NaTaF6 in #132
functional: r²SCAN
E_form: -3.46 eV/atom

CsKNaAu3Bi2 in #160
functional: AM05
E_form: -0.30 eV/atom

Y6AlSn in #123
functional: optB88-vdW
E_form: -0.34 eV/atom

Li2La4Pd3Pt3 in #139
functional: r²SCAN
E_form: -0.82 eV/atom